[HSE12s] trigonal Cr3Fe3GeAs2 [P31m, no. 157], Au_Fe defect, 1/9 substitution (remark: doubtful: the cell isn't fully relaxed): density of states within about 0.4 eV of the Fermi level = 0.236 states/eV per atom, spin polarisation near the Fermi level = 56.65 %, net spin moment of the cell = 61 μB, largest spin moment on one atom = 4.099 μB
[rev-vdW-DF2] tetragonal Sr2CaBN3 [P4/mmm, no. 123], (110)-oriented surface, 7.8 Å thick film (remark: doubtful: it includes the strain energy of another functional's geometry): surface energy = 0.7 J/m²